At the CCSD(T)//ωB97X-D3(BJ) level, the gas-phase dissociative ionization e⁻ + Zr(OMe) → Zr + OCH3⁺ (rearranged) + 2 e⁻ (remark: not checked against measurements; an atom's spin-orbit lowering may be too small) shows a thermochemical threshold energy at 0 K of 12.09 eV.
At the r2SCAN ΔSCF on r2SCAN+rVV10 geometries level, a Si atom (bonded to 2 H and I, and to O of the surface) of intact adsorbed SiH2I2 on amorphous Al2O3 with 7.2 OH groups/nm² (θ = 0.90 nm⁻²) (remark: not checked against measurements; one small patch, and a learned potential made the glass; the surface is metastable, as it has a lower form; partly dissociated, with a bond stretched by over 18%; a bond of the surface opens) shows a core-level Si 2p3/2 binding-energy shift (relative to Si bonded to 2 H and 2 I in gaseous SiH2I2) of -0.85 eV, an initial-state part of the Si 2p3/2 shift (relative to Si bonded to 2 H and 2 I in gaseous SiH2I2) of -0.09 eV and a final-state (screening) part of the Si 2p3/2 shift (relative to Si bonded to 2 H and 2 I in gaseous SiH2I2) of -0.76 eV.